DFT results

formula; case; method; quadrupole coupling eQVzz/h of ¹⁴N [MHz]; net spin on the atom (in its Voronoi cell) [electrons]
AlN (aluminum nitride); Zr_Al–C_N center, charge +1, spin 1/2, about C3v symmetry, nucleus: N with 4 Al at 1.90 to 1.96 Å, 5.08 Å from the atom with the most spin; r2SCAN on HSE06 geometries; 0.56; 0.012